Ta2WN3 in P-6, uniaxial strain ∥ [0001]: -1.5% | PBE | mean ε_trans 0.422 %
ordered W0.5Mo0.5S2 in P-6m2, uniaxial strain ∥ [11-20]: +2% | rev-vdW-DF2 | mean ε_trans -0.403 %
BFN in P4/mmm, uniaxial strain ∥ [001]: +3.6% | r2SCAN (remark: not the ground state) | mean ε_trans -0.770 %
BaHfZn2 in P4/mmm, +2% uniaxial strain along [110] | PBEsol | mean ε_trans -0.324 %
TiNbO4 in I-4m2, uniaxial strain ∥ [001]: +4.5% | PBEsol | mean ε_trans -1.282 %
Zr2NbN3 in I4/mmm, uniaxial strain ∥ [001]: +1% | PBE | mean ε_trans -0.156 %
BaPbSn2O6 in P4/mmm, uniaxial strain ∥ [110]: -2% | PBE | mean ε_trans 0.517 %
Sc2BiAlO6 in R3, -1% uniaxial strain along [0001] | PBEsol | mean ε_trans 0.267 %
GaAlO3 in R32, +1.2% uniaxial strain along [0001] | PBE | mean ε_trans -0.237 %
MnPtGa in P63/mmc, -0.5% uniaxial strain along [1-100] | PBEsol | mean ε_trans 0.188 %
LiBaGaP2 in I-4m2, uniaxial strain ∥ [001]: +1% | PBEsol | mean ε_trans -0.215 %
ordered Sc0.5In0.5N in R-3m, uniaxial strain ∥ [0001]: -3% | PBEsol | mean ε_trans 0.667 %
ferrous selenide in P4/nmm, uniaxial strain ∥ [110]: +1.5% | rev-vdW-DF2 (remark: doubtful) | mean ε_trans -0.396 %
LaNi2Ge2 in I4/mmm, uniaxial strain ∥ [001]: -1% | PBEsol | mean ε_trans 0.326 %
Si3Ge2Sn in P3m1, -1% uniaxial strain along [0001] | PBE | mean ε_trans 0.189 %
Ti8C5 in R-3m, +1.5% uniaxial strain along [0001] | PBE | mean ε_trans -0.258 %